Calculated properties

When K₂ZrF₄Br₂ in #139 is calculated with PBEsol, the formation energy from the elements is -2.88 eV per atom.
When HfZn3AlGa2 in P1 is calculated with PET-MAD-S 1.6 (machine-learned potential), the formation energy from the elements is -0.17 eV per atom.
When ZrMnPt₂ in #123 is calculated with WC, the formation energy from the elements is -0.74 eV per atom.
We ran BEEF-vdW on YNi3Si2 in P6/mmm and found that its formation energy from the elements is -0.69 eV per atom.
When V₂Se₅ in #11 is calculated with BEEF-vdW (remark: doubtful: it includes the strain energy of another functional's geometry), the formation energy from the elements is -0.35 eV per atom.
When Li₅AgS₄ in #12 is calculated with r2SCAN, the formation energy from the elements is -1.06 eV per atom.
We ran LDA on Mg₂Sc₆O in #225 (remark: doubtful: it includes the strain energy of another functional's geometry) and found that its formation energy from the elements is -0.74 eV per atom.
We ran r²SCAN+D3(BJ) on ScZr₂As in #63 and found that its formation energy from the elements is -0.84 eV per atom.
We ran vdW-DF on Hf2Zr3N5 in I4/mmm (remark: doubtful: it includes the strain energy of another functional's geometry) and found that its formation energy from the elements is -1.91 eV per atom.
When AgCu₃Se₂ in #12 is calculated with LDA (remark: doubtful: it includes the strain energy of another functional's geometry), the formation energy from the elements is -0.01 eV per atom.
We ran r2SCAN on Sc₂AgGa₂ in #127 and found that its formation energy from the elements is -0.58 eV per atom.
When SrCd5Se6 in C2/m is calculated with HSE06, the formation energy from the elements is -0.87 eV per atom.
When ScPt₂Cd in #123 is calculated with r2SCAN, the formation energy from the elements is -0.86 eV per atom.
When Ca₂Li₅Al₂ in #123 is calculated with optPBE-vdW, the formation energy from the elements is -0.04 eV per atom.
We ran r2SCAN on CaLaNi₂Si₄ in #38 and found that its formation energy from the elements is -0.71 eV per atom.
When MnCo₅Sb in #123 is calculated with LDA, the formation energy from the elements is 0.05 eV per atom.
We ran PBEsol on chalcopyrite silver aluminum diselenide in #122 and found that its formation energy from the elements is -0.57 eV per atom.
We ran PBEsol on NaClF₆ in #148 and found that its formation energy from the elements is -1.20 eV per atom.
We ran LDA on Al4B3As7 in R3m (remark: doubtful: it includes the strain energy of another functional's geometry) and found that its formation energy from the elements is -0.08 eV per atom.
When HfScLiCuSn4 in Pmm2 is calculated with PBEsol, the formation energy from the elements is -0.39 eV per atom.
We ran PET-OMat-S (machine-learned potential) on TaNb₂Mo₃ in #139 (I4/mmm site ordering, fraction of unlike pairs = 56%) and found that its formation energy from the elements is -0.12 eV per atom.
We ran PBEsol on Fe₃Al₂Ge in #164 and found that its formation energy from the elements is -0.34 eV per atom.
When Ti₃Ni₃PtAs₄ in #8 is calculated with PBEsol, the formation energy from the elements is -0.70 eV per atom.
We ran HSE06 on W2VO6 in P42/mnm and found that its formation energy from the elements is -2.18 eV per atom.